Task: estimate the rev-vdW-DF2 result for AlHF* dissociation to AlH* + F* at the (110) surface of molybdenum.
Answer: Al–F distance in the transition state, breaking bond 2.33 Å, imaginary frequency of the transition state (magnitude, rigid slab) 161 cm⁻¹, transition-state net Bader charge of the adsorbate -0.26 e and change in forward activation energy on including zero-point energy -0.03 eV

Task: estimate the DD-PBE0 result for V_O defect in amorphous InGaZnO₄ generated with a cooling rate of 3 K/ps (168-atom model no. 7, E_F = E_CBM, chemical potential from ½O₂) (remark: a learned potential made the glass; not checked against measurements).
Answer: E_form (q = +2, most stable site) 3.53 eV and E_form (q = 0, most stable site) 2.40 eV

Q: What does RPBE//r²SCAN+rVV10 give for the reaction CH3* + H* → CH4(g) (recombinative desorption) at two bonded surface atoms (Ga-CH3 and As-H) on otherwise clean GaAs(110) surface (in-plane supercell area 1.35 nm²) (remark: r2SCAN+rVV10 missed its lab check on barriers; a higher saddle may lie on the way)?
A: The activation energy is 1.48 eV and the reverse barrier from the adsorbed products is 2.03 eV.

Q: What does BEEF-vdW on rescaled rev-vdW-DF2 geometries give for substitutional Cl at the Si site 4.2 Å below the Si-terminated (011) surface of MnP-type RhSi (b < a < c setting) (remark: the same calculation in rev-vdW-DF2 missed its lab check on pure metals)?
A: The substitutional formation energy E_f (μ_Cl from gaseous HCl minus 1/2 H₂, μ_Si from bulk solid Si) is 3.57 eV.

Task: estimate the PBEsol on HSE06 geometries result for the Cuᵢ–Al(Si) pair in α-quartz silicon(IV) oxide (charge +1, spin 1/2, about C1 symmetry, nucleus: Al with 4 O at 1.67 to 1.81 Å, part of the defect, 2.73 Å from the atom with the most spin).
Answer: Voronoi spin population of the atom -0.002 electrons

Q: What does RPBE//r²SCAN+rVV10 give for the reaction Hf(NH3)* + NH3(g) → Hf(NH3)2* at a top Hf atom (originally bonded to 6 F) on (100) HfF₄ surface (1.52 nm² slab cell) (remark: not checked against measurements)?
A: The ligand-uptake reaction energy is -0.35 eV.

Q: What does r²SCAN+rVV10 on rev-vdW-DF2 geometries give for an ordered monolayer of the phosphonic acid C12H27O3P (R-PO(OH)2 → RPO3H* + H*, R = dodecyl, H* on a surface anion) on bare α-Al₂O₃(0001) slab (remark: not checked against measurements; a small difference, which magnifies errors; at one density or more, protons moved, so the layer isn't quite the equation's product; at one density or more, includes a rearrangement of the surface)?
A: The reaction energy per additional molecule as coverage goes from 2.56 to 3.41 nm⁻² (negative if favourable) is -2.7 eV and the reaction energy per additional molecule as coverage goes from 3.41 to 5.11 nm⁻² (negative if favourable) is -4.4 eV.

Q: What does HSE06 hybrid DFT give for the V(O)–F(O) pair in monoclinic hafnium(IV) oxide (at O sites with 4 Hf neighbors (average 2.20 Å) and 3 Hf neighbors (average 2.08 Å), spin moment 1 μB in the +2 charge state and 0 μB in the +1 charge state, with the +2 charge state in a metastable structure) (remark: the pair isn't bound at some charges; such values missed their lab check)?
A: The spectral width of the emission at T = 0 K (e⁻ capture, initial q = +2) is 0.48 eV.

Task: estimate the r²SCAN with semicore states result for an O atom (bonded to 1 In, 1 Ga and 2 Zn at 1.95 to 2.18 Å) in amorphous phase of In-Ga-Zn-O with 2:1:2 cation stoichiometry (quenched, defect-free, sample ID 2) (remark: such values missed their lab check; a learned potential made the glass).
Answer: nuclear quadrupole coupling constant C_Q of ¹⁷O -2.74 MHz

Task: estimate the ωB97M-V/C-PCM//B3LYP-D4 with no outer waters result for the aqueous ligand substitution [CrCl₃(H₂O)₃] + Cl⁻ → [CrCl₄(H₂O)₂]⁻ + H₂O (remark: the same calculation in ωB97M-V/SMD missed its lab check).
Answer: log10 of the stability constant at 25 °C 2.2

Task: estimate the r2SCAN meta-GGA result for one Ar atom captured by the Al monovacancy in copper dialuminide (I4/mcm) (remark: not checked against measurements; the small cell strains the interstitial, raising its energy).
Answer: base-10 logarithm of the number of vacancies per host atom needed to bind half of the argon atoms at 100 °C -34.7, base-10 logarithm of the number of vacancies per host atom needed to bind half of the argon atoms at 400 °C -19.4 and base-10 logarithm of the number of vacancies per host atom needed to bind half of the argon atoms at 800 °C -12.3

Task: estimate the DFT (PBEsol) result for the band of the antisymmetric N-H stretch of weakly hydrogen-bonded NH2 bonded to Si (one mode per cell) at the reacting site after the step N-H* + MoO2Cl2 → N-MoO2Cl* + HCl on NH₂/H-terminated Si(100)-(2×1) (one of each per dimer, all NH₂ on the same side of the dimer row) (1.2 nm² per periodic cell) (remark: the product may have lower forms).
Answer: bond length averaged over the stretching bonds 1.020 Å